With r²SCAN+rVV10, we obtain for a surface Zr atom (bonded to 6 O, and to O of the adsorbate; 1.6 Å below the adsorbate-free surface's top heavy atom; one of 2 alike) beside intact adsorbed Si(OEt)4 on hydroxylated (1̄11) face of monoclinic-phase ZrO₂ bearing 4.5 bridging OH groups per square nanometer (adsorbate coverage of 0.75 per nm²) (remark: a bond of the surface opens) a smallest bonded Zr–O distance of 2.04 Å, a largest bonded Zr–O distance of 2.28 Å and a surface–adsorbate Zr–O bond length of 2.33 Å. With transition-state theory on HSE06-D3(BJ)//r²SCAN+rVV10 with a ωB97M-V cluster correction, we obtain for the reaction O-Ti(OEt)3* + H2O → O-Ti(OH)(OEt)2* + EtOH (co-reactant's ligand exchange; following O-H* + Ti(OEt)4 → O-Ti(OEt)3* + EtOH; the grafted Ti is bonded to one O of the surface) on SiO₂(101) (α-cristobalite, 4.9 single silanols/nm²) (cell area 1.63 nm²) (remark: r2SCAN+rVV10 missed its lab check on barriers; the products lie above the transition state) a common logarithm of the rate coefficient in s⁻¹ for reaction from the adsorbed state at T = 300 °C of 9.5 and a common logarithm of the rate coefficient in s⁻¹ for reaction from the adsorbed state at T = 400 °C of 9.9. With r²SCAN+rVV10, we obtain for the etch step COF2(g) → COF (on 1 Al and 1 O) + F (on 1 Al), with the surface's Al-Al, Al-O and Al-O parted (COF2 breaking its C-F bond) on adsorbate-free (0001) surface of alpha-phase Al₂O₃ (cell area 1.37 nm²) a slab valence band maximum (VBM) including surface states, relative to vacuum, before reaction of -6.70 eV, a vacuum-aligned LUMO level of the starting slab of -1.34 eV and an out-of-plane dipole change per cell at the transition state (relative to the surface before reaction, positive outwards) of 0.00 e Å. Calculations on Ru at the coincidence interface of Rh(111) with N-terminated TiN(111) (one solute atom per 1.00 nm², matched at 16:13 surface cells, rotated by 13.9°, TiN strained by -0.4% and -0.4%) with DFT (r2SCAN) (remark: not checked against measurements; an idealized interface, with no sites tried inside the TiN; the host has moments that may be an artifact) yield a free-surface segregation energy in rhodium, solute on the Rh fracture surface, referenced to a bulk substitutional site (negative if bound) of -0.10 eV. Calculations on a Cl atom (in Cl3OW; bonded to W) of reacted WOCl4 (split into Cl3OW (on Mo) and Cl (on Mo)) on clean Mo(110) (adsorbate coverage of 0.89 per nm²) with RPBE ΔSCF on r²SCAN+rVV10 geometries (remark: its lab check passed, but had no case like this; other products may be lower) yield an EB(Cl 2p3/2) (EF = 0, calibrated to one experimental line) of 198.60 eV. With harmonic transition-state theory on rev-vdW-DF2, we obtain for the reaction Rh(hfac)(CO)2* + H* → Rh(CO)2* + Hhfac* on Rh(111) (Hhfac: hexafluoroacetylacetone (enol), hfac: hexafluoroacetylacetonate) (remark: this method missed its lab check on barriers; a ligand is bound by another atom than usual; the saddle is only one stage's, and another may be higher; DFT didn't follow the whole path) a log₁₀(k_−1/s⁻¹), reverse step, per site with θ = 1 for each reacting adsorbate, T = 300 °C of 4.9. With hybrid DFT (HSE06), we obtain for layer-ordered Ce-doped m-ZrO₂ (P21/c, 12.5% of cations, consecutive cation planes filled in turn normal to the polar phase's a direction) (relaxed lattice, Zr₂₈Ce₄O₆₄ simulation cell) (remark: not checked against measurements) a pseudocubic short-axis length of 5.205 Å, an intermediate pseudocubic lattice parameter of 5.228 Å and a maximum pseudocubic lattice parameter of 5.374 Å. Calculations on Pt at the Zn position in ordered Mg₀.₅Zn₀.₅O (space group Pmc2₁) (ordered phase of the alloy) with DFT (r2SCAN) yield a nearest-neighbour Pt–O distance, charge state -1 of 2.03 Å, a Pt off-site displacement, q = -1 of 0.72 Å, a nearest-neighbour Pt–O distance, charge state -2 of 2.05 Å and a Pt off-site displacement, q = -2 of 0.91 Å. Calculations on the etch step (*N)2SiCl2 + HF(g) → (*N)SiCl2F + *NH (HF breaking the Si-N back bond; once the site has reacted with 1 HCl; the site also has a dative bond to *NH2) on β-Si₃N₄(0001) surface with 6.0 Cl atoms and 6.0 NH groups per nm² (cell area 1.50 nm²) with HSE06-D3(BJ)//r²SCAN+rVV10 (remark: not checked against measurements; other bonds change too) yield a ΔEr for the best of the sites examined (separated reactants to product) of -1.91 eV. Calculations on a pair made of Be at the Ga position and Li at the Ga position in monoclinic gallium oxide (charge 0, spin 1/2, on the Ga site with 4 O at a mean 1.84 Å and the Ga site with 4 O at a mean 1.84 Å, about C1 symmetry, nucleus: Ga with 6 O at 1.94 to 2.09 Å, 3.23 Å from the atom with the most spin) with hybrid DFT (HSE06) (remark: the isotropic part lacks core polarization) yield a Fermi contact term for ⁶⁹Ga of -19.4 MHz and a dipolar hyperfine coupling T(⁶⁹Ga) (A∥ = A_iso + 2T) of 0.39 MHz. With HSE06 at r²SCAN's lattice, we obtain for Si at the P position in InP (indium phosphide) (charge -1, Td symmetry, local vibrational mode: the only one, 3-fold degenerate) a vibrational wavenumber in the harmonic approximation using a cell with 64 sites and a single k point of 369 cm-1. Calculations on the decomposition of adsorbed Ir(cyclo[C(CH₂CH₂)CHCHCHCH])(1,5-cyclooctadiene) to adsorbed Ir(1,5-cyclooctadiene) and adsorbed cyclo[C(CH₂CH₂)CHCHCHCH] on the (100) surface of iridium (cod: 1,5-cyclooctadiene) with harmonic transition-state theory on optB88-vdW//rev-vdW-DF2 (remark: the same calculation in rev-vdW-DF2 missed its lab check on barriers; an adsorbate's ring lies on the surface, and has nearly left its metal; close to its periodic image, so may depend on the cell's size; the barrier may be far too high, as the path may not begin at the reactant's lowest pose; no saddle, as the path falls straight to the products) yield a log10(k1/s⁻¹), forward step, T = 200 °C of 7.2, a log10(k1/s⁻¹), forward step, T = 300 °C of 8.2 and a log10(k1/s⁻¹), forward step, T = 400 °C of 8.8. Calculations on B on Ga's site next to O on As's site in zinc-blende GaAs (space group F-43m) (charge 0, spin 1/2, about C3v symmetry, nucleus: Ga with 4 As at 2.46 Å, 7.62 Å from the atom with the most spin, mean of 3 alike) with hybrid DFT (HSE06) (remark: this charge is never the stable one; the isotropic part lacks core polarization) yield a Fermi contact term for ⁶⁹Ga of 25.2 MHz and a dipolar hyperfine coupling T(⁶⁹Ga) (A∥ = A_iso + 2T) of 1.06 MHz. Calculations on Si diffusion along the coincidence interface between Cu (111) and the N-terminated (0001) face of WC-type TaN (4:3 surface unit cells, twist angle 30°, in-plane strain in TaN of -0.6% and -0.6%) with RPBE (remark: the same calculation in r2SCAN missed its lab check; an idealized interface) yield an E_seg relative to the most stable bulk Cu site (negative = bound) of -0.48 eV. With PBE0-D3(BJ)/SMD//B3LYP-D4 with no outer waters, we obtain for the aqueous conversion of [Mn(C4H3O6)(H2O)3]⁻ (octahedral, sextet, ligand bound by 1 alcohol O and 2 carboxyl O, protonated at alcohol O) to [Mn(C4H4O6)(OH)(H2O)2]⁻ (octahedral, sextet, ligand bound by 2 alcohol OH and 1 carboxyl O, protonated at coordinated alcohol O ×2) (balanced by liquid water; ligand, in any protonation state: L-tartrate) (remark: not checked against measurements) a ΔG⦵ at 25 °C of 6.6 kJ mol⁻¹. With HSE06 on r²SCAN+rVV10 geometries, we obtain for NaCl-type AlN with 25% Zn and 25% Ge substitution on the cation sublattice (unstressed, disorder represented by a single Al₂₄Zn₁₂Ge₁₂N₄₈ quasirandom cell) (remark: the same calculation in r2SCAN+rVV10 missed its lab check) an energy relative to the wurtzite-type (B4) structure of 576.9 meV per formula unit. With HSE06 on r²SCAN geometries, we obtain for Te on Ge's site at the 90° Shockley partial in Ge (space group Fd-3m) (Burgers vector 1/6⟨112⟩, line along ⟨110⟩, glide plane (111), core structure: glide set, with the double-period reconstruction, one defect per 16.1 Å of line) (remark: the same calculation in r2SCAN missed its lab check in Si; an electronic state is unsure) a segregation energy from the bulk (charge state +2) to the dislocation core (charge state +1), Fermi level at mid-gap, sign chosen so that positive means attraction of 0.74 eV and an Eb to the dislocation (q = +1, Eb > 0 attractive) of 0.95 eV. With DFT (PBEsol), we obtain for the polar Pca2₁ phase of ZrO₂ with 3.12 cat.% Mg and 6.25 cat.% Nb (stress-free, one Zr₂₉Nb₂MgO₆₄ SQS, homogeneous ferroelectric reversal along the tetragonal-mediated path) (remark: not checked against measurements) a ferroelectric switching barrier of 35.6 meV per formula unit, an energy of the switched state referenced to the as-built state, dopants staying on the same sites of -0.4 meV per formula unit and a spontaneous polarisation along c, taken as half the switched charge of 54.3 μC/cm2. With rev-vdW-DF2, we obtain for the reaction Co(acac)3* → Co(CH3C(O)CC(CH3)O)(acac)2* + H* on Co/Si-terminated CoSi2(110) (acac: acetylacetonate) a d(C–H) at the transition state for the bond being cleaved of 1.66 Å, a magnitude of the TS imaginary frequency with the slab atoms held fixed of 789 cm-1, a net QTAIM charge on the adsorbate in the transition state of -3.09 e and a ΔE_ZPE‡ for the forward reaction of -0.15 eV. With DFT (r2SCAN), we obtain for an O atom (bonded to 3 Ga; 3.02 Å from the defect) at interstitial H (charge -1; as a hydroxyl; nearest metals Ga at 2.3 Å, Zn at 2.6 Å, Ga at 2.6 Å, In at 2.8 Å and Zn at 2.9 Å) in amorphous In-Ga-Zn oxide (In:Ga:Zn = 1:4:1) (remark: such values missed their lab check; a learned potential made the glass; metals trap two of the electrons, and in HSE06 such forms are almost never as stable as charge +1; includes a lasting rearrangement of the glass) a ¹⁷O NMR quadrupolar coupling parameter C_Q of 5.65 MHz and a quadrupolar asymmetry parameter ηQ of 0.54. Calculations on a pair made of Ga at the Al position and the Al vacancy in AlN (aluminum nitride) (charge 0, spin 3/2, about Cs symmetry, nucleus: Al with 4 N at 1.87 to 1.89 Å, 1.88 Å from the atom with the most spin, mean of 2 alike) with r²SCAN on HSE06 geometries yield a ²⁷Al CQ of 2.82 MHz and a net unpaired spin inside the atomic Voronoi polyhedron of 0.002 electrons. Calculations on substitutional defect (CH₂)_N in an unsupported h-BN monolayer with r²SCAN+rVV10 with spin–orbit coupling (remark: the same atoms are lower as another defect; the conduction band edge is a weakly bound state; such values missed their lab check) yield a transition level ε(+/0) measured down from the CBM of 3.38 eV and a transition level ε(0/−) measured down from the CBM of 2.93 eV. Calculations on one Nb atom on free-standing monolayer 1H-MoS2 with Nb in place of one Mo (at its final position after adsorption) with r²SCAN+rVV10 (remark: this method missed its lab check) yield a distance from the sheet's mid-plane of 3.04 Å. Calculations on a C atom (bonded to H and 2 C; C-C 1.34 to 1.46 Å; one of 2 alike) of gaseous 1,3-cyclohexadiene (chd) (gas phase, single molecule) with CCSD(T) with a fixed core hole on r²SCAN+rVV10 geometries yield a C 1s chemical shift referenced to the carbon atom bonded to 4 H in the free CH₄ molecule of -0.55 eV.